Compound  Case  Theory  Remark  Increase in infrared intensity per cell (equivalent single line of the same height) [km/mol]
clean Si(111)-2×2 with adatoms  gain peak (mostly the symmetric Sn-H stretch of SnH3 bonded to Si) in the infrared difference spectrum (after less before, reacting groups only, field normal to the surface, 20 cm-1 line width) of the step SnH4(g) → SnH3* + H* (at an adatom and the nearest rest atom (bare Si and bare Si)), in-plane cell area of 1.5 nm²  r2SCAN+rVV10  not checked against measurements; this method's intensities are noisy on Si and Ge, and weak ones by twofold or more; the product may have lower forms  46
α-cristobalite SiO₂(101) surface with 4.9 single silanol groups per nm²  gain peak (mostly the antisymmetric Si-O stretch of O bonded to two Si) in the infrared difference spectrum (after less before, reacting groups only, field normal to the surface, 20 cm-1 line width) of the step O-H* + SiPh(OMe)3 → O-SiPh(OMe)2* + MeOH, in-plane cell area of 1.6 nm²  r2SCAN+rVV10  not checked against measurements; the product may have lower forms  270